Computed values

Calculations on Ti3VGa2 (Cmmm) with r²SCAN yield a magnetic moment of 0.10 μB/atom. With r2SCAN+rVV10, we obtain for tetragonal In3Te (No. 139) a resistivity times mean free path along worst axis of 33.8 ×10⁻¹⁶ Ω m².